Simulation summary

1. freestanding (101)-oriented HfO2 thin film 8 cation layers thick, cut from the ferroelectric orthorhombic Pca2_1 phase, polar direction [001], N substituting for lattice O (positive face) and adsorbed H⁺ (negative face), each at 1 per 36 Å² cell: r2SCAN on r2SCAN+rVV10 geometries (remark: not checked against measurements; the bare film is only metastable) E(modified film + released H2O) − E(bare film + consumed NH3), per pair of charges added to the faces -0.001 eV